DFT results

interstitial oxygen in amorphous InGaZnO4 quenched at 3 K/ps, site hosting a peroxide anion at net defect charge 0, cation–O distances 2.02 Å (Ga) and 2.22 Å (In) for one atom, 2.16 and 2.24 Å (both In) for the other; r2SCAN (remark: a learned potential made the glass; not checked against measurements, and a related check on crystals missed; a single hole may be bound too weakly; one site in one model); (0/−) thermodynamic transition level below the conduction band edge: 0.78 eV; (−/2−) thermodynamic transition level below the conduction band edge: 0.98 eV; (0/−) thermodynamic transition level above the valence band edge: 0.78 eV; (−/2−) thermodynamic transition level above the valence band edge: 0.58 eV